DFT results

Task: estimate the rev-vdW-DF2 result for the band of the symmetric C-H stretch of CH2 bonded to C and Si (one mode per cell) at the reacting site after the step O-H* + Si(nPr)(OMe)3 → O-Si(nPr)(OMe)2* + MeOH on α-cristobalite SiO2(101) with 4.9 single silanols per nm² (1.6 nm² cell) (remark: not checked against measurements; the product may have lower forms).
Answer: infrared band strength per cell for out-of-plane polarisation 3.8 km/mol

Task: estimate the r2SCAN on HSE06 geometries result for a Se dopant on an O site (SeO) in InGaZnO4 (IGZO) (P2/m, monoclinic) (Ga and Zn ordered in rows, charge +1, spin 1/2, on the O site with 2 Ga and 2 Zn at a mean 2.03 Å, about Cs symmetry, nucleus: Ga with 3 O at 1.81 to 1.88 Å and 1 Se at 2.33 Å, 2.33 Å from the atom with the most spin, mean of 2 alike) (remark: this charge is never the stable one).
Answer: site spin magnetisation (Voronoi-cell integration) -0.005 electrons